Simulation summary

PBEsol predicts that monoclinic Hf0.5Zr0.5O2, space group P21/c, doped with holmium (6.25% of cation sites) and containing 1.56% compensating oxygen vacancies (relaxed lattice parameters and positions (zero stress), one Hf15Zr15Ho2O63 SQS, no configurational averaging) has an εr^S (static, mean) of 19.0, a minimum principal value of the static relative permittivity tensor at fixed strain of 16.1, a middle eigenvalue of the static dielectric tensor at fixed strain of 19.6 and a maximum principal static dielectric constant, strain-clamped of 21.3. r²SCAN gives tetragonal Hf0.5Zr0.5O2 in P42/nmc with non-compensating O vacancies at 4.69% of the O sites (relaxed lattice parameters and positions (zero stress), one Hf16Zr16O61 SQS, no configurational averaging) (remark: the same calculation in r2SCAN+rVV10 missed its lab check) an εr^S (static, mean) of 73.3, a minimum principal value of the static relative permittivity tensor at fixed strain of 18.3, a middle eigenvalue of the static dielectric tensor at fixed strain of 85.0 and a maximum principal static dielectric constant, strain-clamped of 116.6. r2SCAN+rVV10 gives Ce-doped monoclinic Hf0.25Zr0.75O2 (P21/c) with 6.25% of cation sites substituted (relaxed lattice parameters and positions (zero stress), one Zr23Hf7Ce2O64 SQS, no configurational averaging) an εr^S (static, mean) of 20.1, a minimum principal value of the static relative permittivity tensor at fixed strain of 16.6, a middle eigenvalue of the static dielectric tensor at fixed strain of 20.9 and a maximum principal static dielectric constant, strain-clamped of 22.7. r2SCAN+rVV10 with PBEsol's Born charges and ε∞ predicts that perovskite SrHfO3 with 1 Si for Hf in 8 formula units (stress-free, space group R-3, pseudocubic axes a ≤ b ≤ c, single domain at 0 K and fixed strain) (remark: this method missed its lab check) has a ⟨εs⟩ of 34.3, a static dielectric constant ε0 in the a direction of 34.3, a total (electronic + ionic) dielectric constant along b of 34.3 and a static relative permittivity along the c axis of 34.3. PBEsol predicts that TiO2:Zr (rutile, 1 Zr_Ti in 8 f.u.) (monodomain C2/m phase under (001) epitaxial strain of -2%, referred to ideal rutile axes a ≤ b, fixed-strain response at 0 K) (remark: the same calculation in r2SCAN+rVV10 missed its lab check; functionals disagree on whether it's polar; undoped rutile TiO2 comes out much too soft) has a ⟨εs⟩ of 235, an out-of-plane static dielectric constant of 401, a static dielectric constant ε0 in the a direction of 152, a total (electronic + ionic) dielectric constant along b of 152 and a static relative permittivity along the c axis of 401. r2SCAN+rVV10 predicts that the tetragonal (P42/nmc) phase of ZrO2 doped with Ca on 3.12% of cation sites, with 1.56% of the O sites vacant for charge compensation (polar-phase (111) in-plane lattice, ε∥ = +2%, this phase in its lowest-energy epitaxial orientation, single quasirandom Zr31CaO63 supercell) (remark: this method missed its lab check; the tetragonal cell is distorted, and is tetragonal only on average) has an εr^S (static, mean) of 41.6, a strain-clamped static relative permittivity normal to the film, c axis at about 55° to the normal of 29.8, a minimum principal value of the static relative permittivity tensor at fixed strain of 20.6, a middle eigenvalue of the static dielectric tensor at fixed strain of 37.4 and a maximum principal static dielectric constant, strain-clamped of 66.9. r2SCAN+rVV10 with PBEsol's Born charges and ε∞ gives Sn-alloyed RP Sr2TiO4 (1 Ti → Sn per 4 f.u.) (stress-free, space group P4/m, the ideal Ruddlesden-Popper cell's axes a ≤ b, single domain at 0 K and fixed strain) (remark: this method missed its lab check) a ⟨εs⟩ of 56.5, a static dielectric constant ε0 in the a direction of 75.9, a total (electronic + ionic) dielectric constant along b of 75.9 and a static relative permittivity along the c axis of 17.6. HSE06 gives tetragonal (P42/nmc) ZrO2 with Al on 6.25% of the cation sites and W on 3.12% of the cation sites (stress-free, one quasi-random Zr29Al2WO64 cell) (remark: the same calculation in r2SCAN+rVV10 missed its lab check; the tetragonal cell is distorted, and is tetragonal only on average) an εr^S (static, mean) of 29.9, a minimum principal value of the static relative permittivity tensor at fixed strain of 18.2, a middle eigenvalue of the static dielectric tensor at fixed strain of 33.3 and a maximum principal static dielectric constant, strain-clamped of 38.3.